First-principles data

r2SCAN on HSE06 geometries run on hafnon (hafnium silicate), P_{Si}, charge state 0, total spin 1/2, approximate point group C2 (remark: this charge is never the stable one) finished: net spin magnetization summed over all Hf sites = 0.05 electrons, net spin magnetization summed over all O sites = 0.46 electrons, net spin magnetization summed over all P sites = 0.48 electrons, net spin magnetization summed over all Si sites = 0.01 electrons
B2GP-PLYP-D3(BJ)//ωB97X-D3(BJ) run on gaseous IrO2F2⁻, singlet, anion of: difluorodioxoiridium finished: ΔE_elec(triplet − singlet) = 0.89 eV
r2SCAN with HSE06 band edges run on ferroelectric orthorhombic zirconia, Au_{i} (remark: a lower state may be missing; the carriers may be the host's own; the guest may have taken a host atom's site; a further charge may be stable) finished: minimum stable charge state = -1 e
rev-vdW-DF2//r2SCAN+rVV10 run on a-HfO2 slab with 6.7 surface OH per nm², HfCl4 adsorbed on a full inhibitor layer of acetic acid (bound by AcOH + OH* → C2H3O2* + H2O; 6.7 per nm²), less one molecule per cell,, A = 1.19 nm² per cell (remark: not checked against measurements; one patch of a glass that a learned potential made) finished: adsorption energy for molecular (undissociated) adsorption, negative if favourable = -1.39 eV
r2SCAN run on interstitial O in amorphous In-Ga-Zn oxide (In:Ga:Zn = 4:1:1), charge 0, as a peroxide ion, with O bonded to In at 2.16 Å, In at 2.18 Å, and O bonded to Zn at 2.07 Å, In at 2.32 Å, In at 2.40 Å (remark: a learned potential made the glass) finished: distance between the two bonded oxygen atoms = 1.507 angstrom, highest harmonic wavenumber of the defect with the host atoms frozen = 843 cm^-1, mean QTAIM charge of those O atoms = -0.73 e
ωB97M-V//ωB97X-D3(BJ) run on gaseous GeH(OH)2, name: hydridodihydroxogermanium finished: contribution of germanium 4p atomic orbitals to the molecular orbital that loses an electron on vertical ionization = 39 %, contribution of oxygen 2p atomic orbitals to the molecular orbital that loses an electron on vertical ionization = 25 %, contribution of germanium 4s atomic orbitals to the molecular orbital that loses an electron on vertical ionization = 19 %, contribution of hydrogen 1s atomic orbitals to the molecular orbital that loses an electron on vertical ionization = 12 %, fraction of the vertically ionized orbital outside the occupied free-atom shells = 5 %, root-mean-square radius of the orbital emptied on vertical ionisation = 1.7 angstrom
r2SCAN+rVV10 run on zinc blende AlN co-doped with 12.5% Ca and 12.5% Si on the cation sites, zero pressure, one Al36Ca6Si6N48 SQS (remark: not checked against measurements) finished: energy difference from the wurtzite phase, E − E_wurtzite = 28.4 meV per formula unit
transition-state theory on optB88-vdW//r2SCAN+rVV10 (no better than guessing on published processes) run on bare W(110) vs. amorphous Si3N4, NH2 and NH densities 4.3 and 4.3 nm⁻², initial uptake of bis(diethylamino)silane with no inhibitor, precursor pressure at the surface 10 Pa (remark: r2SCAN+rVV10 missed its lab check on sticking probabilities; first steps on ideal surfaces, not a film's selectivity; one patch of a glass that a learned potential made; the slab has a lower form; this approach missed its lab check on selectivity; uptake on W(110) may be too high) finished: log10 of the relative uptake rate on W(110) versus Si3N4 at 150 °C = 11.4, log10 of the relative uptake rate on W(110) versus Si3N4 at 250 °C = 10.7, log10 of the relative uptake rate on W(110) versus Si3N4 at 350 °C = 10.1
PBEsol + Boltzmann transport with a constant relaxation time run on LaPtGa (Pnma), r2SCAN structure, axes b < a < c (remark: the same calculation in r2SCAN missed its lab check on Hall coefficients for a constant mean free path; the mean Hall coefficient's sign depends on the scattering that is assumed) finished: low-field Hall coefficient R0 for H ∥ a at T = 295 K = 2.59 ×10⁻¹⁰ m³/C, ordinary RH at 295 K (H ∥ b, low-field limit, negative if electron-like) = -1.55 ×10⁻¹⁰ m³/C, low-field ordinary Hall coefficient RH at 295 K for B ∥ c = 3.60 ×10⁻¹⁰ m³/C, ordinary ⟨RH⟩ (295 K, B → 0, orientation average) = 1.55 ×10⁻¹⁰ m³/C
PBEsol run on cubic carbon (#227), stretched along [210], otherwise unconstrained (remark: not checked against measurements; in r2SCAN an instability sets in before the peak) finished: engineering tensile strain at peak stress = 25 %
HSE06-D3(BJ)//r2SCAN+rVV10 run on adsorbate-free GaN(10-10), etch step *NH + HBr(g) → Br (on 1 Ga) + *NH-H (HBr splitting its H-Br bond; once the site has reacted with 1 HBr), simulation cell of 0.99 nm² (remark: not checked against measurements) finished: reaction barrier measured from the adsorbed initial state = 0.46 eV, ΔETS vs. isolated reactants = -0.13 eV, Ea (reverse) = 1.73 eV
ωB97M-V//r2SCAN+rVV10 run on Cl/Si(001)-(2×1), reaction Ge2H6(g) + Cl* → GeH3* + GeH3Cl(g) (exchange with a surface group; the two bonds swap partners) at a surface Si atom, A = 2.36 nm² per surface cell (remark: not checked against measurements; other bonds change too; the product isn't quite the equation's) finished: reaction energy from separated reactants to separated products = 1.43 eV, reaction energy to the adsorbed product state, referenced to the separated reactants, before desorption = 1.39 eV
ωB97M-V//r2SCAN+rVV10 run on a-Al2O3 slab with 7.2 surface OH per nm², reaction CF3C2H4SH → C3H4F3S* + H* (by S-H scission), A = 1.11 nm² per cell (remark: r2SCAN+rVV10 missed its lab check on barriers; a lower path may exist; one patch of a glass that a learned potential made; the slab has a lower form) finished: energy barrier with respect to the adsorbed state = 1.06 eV, saddle-point energy relative to the isolated reactants = 0.04 eV
HSE06 run on interstitial O in amorphous In-Ga-Zn-O with an In:Ga:Zn atomic ratio of 2:3:1, at a site where it rests at charge 0 as a peroxide ion, with O bonded to Ga at 2.11 Å, In at 2.20 Å, In at 2.54 Å, and O bonded to Ga at 2.16 Å, In at 2.17 Å, In at 2.48 Å (remark: a learned potential made the glass; not checked against measurements, and a related check on crystals missed; one site in one model; includes a lasting rearrangement of the glass) finished: transition level (0/2−) above Ev = 1.60 eV
PBEsol run on hcp Ru(0001) / 7 atomic planes of bcc Mo(110) / hcp Ru(0001) junction, layers given from bottom to top, coincidence supercell of 15:14:15 surface cells, strain ≤ 1.8%, close-packed directions rotated by 11° then 11° from one crystal to the next (remark: the same calculation in r2SCAN missed its lab check; an idealized interface) finished: Wad of the Mo/upper Ru interface = 5.26 J/m^2
ωB97M-V without VV10//ωB97X-D3(BJ) run on gaseous BN, name: boron mononitride finished: total dipole moment = 2.21 D
r2SCAN on r2SCAN+rVV10 geometries run on adsorbate-free Ru(0001), adsorbed product of the step MoO2Cl2 → MoO2Cl* + Cl*, adsorption density 0.99 nm⁻² (remark: the product may have lower forms) finished: electron work function (EWF) with adsorbate = 5.28 eV
HISS run on unsaturated bond on a Si atom bonded to three other Si atoms, close to the interface of Si2N2O on Si(001), 1.0 Å into the Si from interface 2, total charge +1, reaction: Si-H + H in a bond of the channel → bare Si + H2 (remark: one path at one site in one model; the H2 is bound to the site; the reactants have a lower arrangement; the same calculation in HSE06 missed its lab check) finished: ΔE‡ (forward) = 0.92 eV, reaction energy ΔEr (EFS − EIS) = 0.55 eV
HSE06 run on β-Si3N4 (P63/m), B on Si's site next to C on Si's site, charge +1, spin 1, about Cs symmetry, nucleus: Si with 4 N at 1.70 to 1.81 Å, 1.81 Å from the atom with the most spin (remark: the isotropic part lacks core polarization) finished: ²⁹Si HFC Axx (principal value of smallest magnitude) = 20.2 MHz, intermediate-magnitude principal value of the ²⁹Si hyperfine tensor = 21.2 MHz, largest-magnitude principal value of the ²⁹Si hyperfine tensor = 22.6 MHz
r2SCAN + Boltzmann transport run on bcc W(110) roughened by 0.75 monolayer of its own atoms on random lattice sites, configurational average (2 samples), supercell area A = 114 Å² (remark: this method missed its lab check) finished: diffuse scattering fraction 1 - p (0 for specular scattering) = 0.622, (ρ_film − ρ0)·t/2 for a thick film with two identical surfaces, averaged over current directions = 9.04 μΩ cm nm, (ρ − ρ_bulk)·d per surface of a thick film, current parallel to [001] = 11.54 μΩ cm nm, (ρ − ρ_bulk)·d per surface of a thick film, current parallel to [1-10] = 6.55 μΩ cm nm
rev-vdW-DF2 run on SiO2(0001) (α-quartz, 9.7 geminal SiOH/nm²), ordered monolayer of the aminosilane C15H35NSi (O-H* + R-SiMe2(NMe2) → O-SiMe2R* + HNMe2, R = undecyl), 2.44 × 10¹⁴ molecules/cm², 2 per cell (remark: this kind of calculation missed its lab check; such changes were mostly too negative) finished: ΔWF upon coating (vacuum-level offset, band bending not included) = -0.66 eV
HSE06 run on zinc-blende GeSi, O_{Ge}, ordered model, charge state 0, off-center O after relaxation, akin to a vacancy–interstitial complex (remark: from a small supercell, whose images affect the defect strongly) finished: on-site force constant of O along the softest direction = 2.9 eV/Å², middle eigenvalue of the on-site force-constant matrix of O = 5.4 eV/Å², on-site IFC of O (stiffest axis) = 34.1 eV/Å²
CCSD(T)//ωB97X-D3(BJ) run on SbF2 + Cl⁻ channel of DEA to gaseous SbF2Cl (remark: not checked against measurements) finished: 0 K thermochemical threshold energy = 0.10 eV
r2SCAN+rVV10 run on tetragonal polymorph of Hf0.5Zr0.5O2 (P42/nmc) with cerium replacing 6.25% of the host cations, epitaxial constraint: polar phase (001), biaxial strain -3%, orientation of lowest energy for this phase, 1 SQS, Hf15Zr15Ce2O64 finished: crystal volume per cation-sublattice site = 33.01 Å3, in-plane film stress, averaged over the two in-plane directions (tensile > 0) = -8.9 GPa